Simulation summary

Crystal	Symmetry	Case	Theory	Remark	Result	experimental value
cubic SrTiO3	Pm-3m	-	rSCAN	-	energy relative to the P4/mbm structure -0.050 meV/atom	-
TiNbSi2	Cmmm	+1.2% biaxial strain in the (001) plane	DFT-PBEsol	without LO-TO splitting	top optical phonon 381 cm⁻¹	-
rock-salt indium phosphide	-	-	PBE+D3(BJ)	-	density of states within about 0.2 eV of the Fermi level 0.528 states/eV per atom; mean Fermi velocity 7.303 10⁵ m/s; shear modulus (Hill average) 41.19 GPa; Young's modulus (Hill average) 106.1 GPa; energy relative to the wurtzite structure 159.5 meV/atom	InP (F-43m): shear modulus 33 GPa, Young's modulus 86 GPa
orthorhombic ScB3N4	#44	-	DFT (LDA)	-	density of states within about 0.2 eV of the Fermi level 0.201 states/eV per atom	-